First-principles data

bare hexagonal La2O3(0001), etch step *LaBr2 + HBr(g) → *LaBr2-Br + H (on 1 O), where Br is shared with La (HBr splitting its H-Br bond; once the site has reacted with 2 HBr), 1.20 nm² cell by r2SCAN+rVV10 (remark: the saddle may be that of another motion; charges from the smooth valence density) → total Bader charge of the atoms that came from the gas (at the transition state) 0.02 e
bare α-Al2O3(1-102), etch step *AlF2 + HF(g) → *AlF2-F + H (on 1 O), where F is shared with Al (HF splitting its H-F bond; once the site has reacted with 2 HF), 1.22 nm² cell by r2SCAN+rVV10 (remark: the saddle covers only a later part of the step; charges from the smooth valence density) → total Bader charge of the atoms that came from the gas (at the transition state) -0.17 e
bare rutile GeO2(110), etch step *GeBr2 + HBr(g) → *GeBr2-Br + H (on 1 O) (HBr splitting its H-Br bond; once the site has reacted with 2 HBr), 1.07 nm² cell by r2SCAN+rVV10 (remark: sensitive to the slab's thickness; charges from the smooth valence density) → total Bader charge of the atoms that came from the gas (at the transition state) 0.05 e